* 4H-SiC, Ge on the Si site, at the 2b position with 4 carbon neighbors averaging 1.89 Å away, atoms exchanged with the elements in their pure form: DFT-HSE06 (remark: not checked against measurements) formation energy ΔEf with the Fermi level at the center of the bandgap 1.35 eV, favoured charge state with the Fermi energy at the middle of the band gap 0.00 e, formation energy at the VBM for charge state 0 1.35 eV
* HfZrO4 (space group P-1, No. 2), Y on the Zr site, ordered compound, μi set to the pure elements: rev-vdW-DF2 with HSE06 band edges (remark: not checked against measurements) formation energy ΔEf with the Fermi level at the center of the bandgap 0.67 eV, favoured charge state with the Fermi energy at the middle of the band gap -1 e